DFT results

We ran HSE06 on r2SCAN geometries on a Zn atom (bonded to 4 O and 1 H; to 4 O without the defect; 2.10 Å from the defect) at interstitial H (charge -1; as H on metal; nearest metals Ga at 1.6 Å, Zn at 2.1 Å, Zn at 2.8 Å, Ga at 2.9 Å and Zn at 3.5 Å) in a-GaZnO (Ga:Zn = 2:1) (remark: such values missed their lab check; a learned potential made the glass; usually not the lowest form at this charge; includes a lasting rearrangement of the glass) and found that its electric quadrupole interaction constant C_Q(⁶⁷Zn) is 38.9 MHz.
When a Zn atom (bonded to 5 O; to 4 O without the defect; 3.71 Å from the defect) at an O vacancy with one H 2.3 Å away (charge -1; as H on metal; the missing O was bonded to 1 In and 2 Ga; the metals nearest to the vacant site are Ga at 1.5 Å, Zn at 1.6 Å, Zn at 2.3 Å, Ga at 2.5 Å and Ga at 3.0 Å) in amorphous InGaZnO4 is calculated with r²SCAN (remark: such values missed their lab check; a learned potential made the glass; metals trap two of the electrons, and in HSE06 such forms are almost never as stable as charge +1), the electric quadrupole interaction constant C_Q(⁶⁷Zn) is 21.0 MHz and the quadrupole asymmetry parameter η is 0.87.
When a Zn atom (bonded to 4 O; 2.59 Å from the defect) at interstitial H (charge +1; as a hydroxyl; nearest metals Zn at 2.5 Å, Zn at 2.5 Å, Zn at 2.6 Å, Ga at 3.1 Å and In at 3.6 Å) in amorphous In-Ga-Zn-O (In:Ga:Zn = 1:3:6) is calculated with LAK on r2SCAN geometries (remark: such values missed their lab check; a learned potential made the glass; includes a lasting rearrangement of the glass), the electric quadrupole interaction constant C_Q(⁶⁷Zn) is 15.3 MHz.
When a Zn atom (neighbours O at 1.90, 1.92 and 1.95 Å; H at 1.74 Å; nearest metal In at 2.84 Å; 1.74 Å from the defect) at interstitial H (charge -1; as H on metal; nearest metals Zn at 1.7 Å, In at 2.2 Å, In at 2.4 Å, Zn at 3.1 Å and In at 3.1 Å) in a-InZnO (In:Zn = 5:1) is calculated with LAK on r2SCAN geometries (remark: such values missed their lab check; a learned potential made the glass; usually not the lowest form at this charge; includes a lasting rearrangement of the glass; the sign means little, as η is near 1), the electric quadrupole interaction constant C_Q(⁶⁷Zn) is -19.6 MHz and the quadrupole asymmetry parameter η is 0.97.